We ran HSE06 hybrid DFT on C24H37AuCl4O10 (P-1, triclinic) and found that its theoretical band gap is 1.17 eV.